First-principles data

TaSnS2 (P63/mmc) / DFT-PBEsol / density of states within about 0.4 eV of the Fermi level 0.310 states/eV per atom
GaP (gallium phosphide) (I-4m2), As_P center, +2.4% (001) epitaxial strain, dopant fraction 1/16 / DFT-PBE / substitution energy 0.14 eV
Si2 Ti1 Zr1 (Pmc2_1) / SevenNet-0 (machine-learned potential) / formation energy -0.85 eV per atom
LiCoO2 (P4/mmm) / DFT-PBE / lattice constant a 2.947 Å / lattice constant c 3.776 Å